Computed values

r2SCAN+rVV10 run on LiYbSb in Pnma finished: shear modulus = 34 GPa, Young's modulus = 81 GPa
PBEsol run on tetragonal Co6AlGe in P4/mmm finished: shear modulus = 67 GPa, Young's modulus = 182 GPa
r2SCAN run on Zr9Mo4O3 in P63/mmc finished: shear modulus = 72 GPa, Young's modulus = 190 GPa
r2SCAN run on monoclinic Ca4Hf4O11 in Pm finished: shear modulus = 90 GPa, Young's modulus = 225 GPa
r2SCAN+U run on BaV8O16 in P-1 finished: shear modulus = 52 GPa, Young's modulus = 140 GPa
r2SCAN+D4 run on ThCCl in C2/m finished: shear modulus = 20 GPa, Young's modulus = 51 GPa
r2SCAN run on hexagonal TiP in P63/mmc finished: shear modulus = 98 GPa, Young's modulus = 241 GPa
r2SCAN+rVV10 run on Nb5CuSn3 in P63/mcm finished: shear modulus = 95 GPa, Young's modulus = 240 GPa
r2SCAN+rVV10 run on orthorhombic HfGeS3 in Pnma finished: shear modulus = 18 GPa, Young's modulus = 45 GPa
r2SCAN run on ScIn3O6 in Ia-3 finished: shear modulus = 67 GPa, Young's modulus = 178 GPa
r2SCAN run on orthorhombic MnIn8V7O32 in Fmm2 finished: shear modulus = 45 GPa, Young's modulus = 115 GPa
r2SCAN run on cubic Co2FeAl in Fm-3m finished: shear modulus = 120 GPa, Young's modulus = 302 GPa
r2SCAN run on monoclinic Be35MoSe36 in Cm finished: shear modulus = 38 GPa, Young's modulus = 94 GPa
r2SCAN run on monoclinic Sr2Ho3Te6 in C2/m finished: shear modulus = 24 GPa, Young's modulus = 60 GPa
r2SCAN+rVV10 run on cubic ordered Mg0.25Hg0.75Te in P-43m finished: shear modulus = 13 GPa, Young's modulus = 36 GPa
r2SCAN+rVV10 run on orthorhombic InS finished: shear modulus = 22 GPa, Young's modulus = 54 GPa